Simulation summary

- La5Ge2Bi (I4/mcm): r2SCAN nearest-neighbour bond length d(La–Ge) 3.07 Å, nearest-neighbour bond length d(La–Bi) 3.56 Å
- Ta4Pd3Te16 (C2/m): r2SCAN+rVV10 nearest-neighbour bond length d(Ta–Te) 2.65 Å, nearest-neighbour bond length d(Pd–Te) 2.68 Å
- Ta4Nb3Re (P4/mmm): r2SCAN nearest-neighbour bond length d(Ta–Re) 2.78 Å, nearest-neighbour bond length d(Ta–Nb) 2.83 Å
- Cs2UTe4 (I4/mmm): r2SCAN+rVV10 nearest-neighbour bond length d(U–Te) 2.88 Å, nearest-neighbour bond length d(Cs–Te) 3.84 Å